HSE06 run on Hf0.5Zr0.5O2/SiO2 on a (001)-oriented silicon substrate, Zr atom (bonded to 6 O at 1.96 to 2.17 Å; 2.6 Å from the defect's centre; 0.2 Å into the amorphous SiO2 from the SiO2/Hf0.5Zr0.5O2 interface nearest the channel's lower face) at an O vacancy (charge 0; 0.8 Å into the amorphous SiO2 from the SiO2/Hf0.5Zr0.5O2 interface nearest the channel's lower face) in a stack (remark: one small model of the interface; atoms move off their sites) finished: ground-state intrinsic atomic orbital (IAO) charge on the zirconium atom = 1.65 e
transition-state theory on r²SCAN+rVV10 run on single In adatom at a close-packed step of Al(100) (remark: this method missed its lab check on barriers) finished: hopping rate per path along the step edge, at its foot, at 25 °C = 3.5e+09 s⁻¹, hopping rate per path along the step edge, at its foot, at 100 °C = 1.2e+10 s⁻¹, hopping rate per path along the step edge, at its foot, at 250 °C = 4.9e+10 s⁻¹